Calculated properties

formula; symmetry; case; method; remark; result
D019 Fe3Ga; -; under biaxial strain of -1% in the (0001) plane; PBEsol+DMFT; -; "long-time d-shell moment in the paramagnet (maximum over sites) 1.416 μB; instantaneous d-shell moment (maximum over sites) 2.158 μB; quasiparticle mass enhancement 3.601"
MgMn2PbTe4; R3m; -; HSE12s; not the ground state; volume per atom 36.6 Å³ per atom
SeO2; P212121; +1.2% shear strain between [100] and [001]; rev-vdW-DF2; -; "directionally averaged hole effective mass (harmonic mean) 3.997 m_0; energy difference ΔE with respect to the unstrained lattice 0.120 meV per atom; shear stress component 0.206 GPa"
AuCdGe4Sb4; P2; at a pressure of 3 GPa; PBEsol; -; volume per atom 22.3 Å³ per atom
C10H6As4S4; Fmmm; -; HISS; -; calculated Eg^dir 0.693 eV
C6Nb3Ti2W; C2/m; -; PBEsol; -; calculated band gap Eg 0.00 eV
NaMgAsO4; I-4; -; WC; doubtful; directionally averaged hole effective mass (harmonic mean) 6.764 m_0
Au3CuLa2Pb4; P-4m2; lattice parameters set to La2CuAu3Sn4 values; r²SCAN; doubtful; density of electronic states g(E) within roughly 0.2 eV on either side of the Fermi level 0.327 states/eV per atom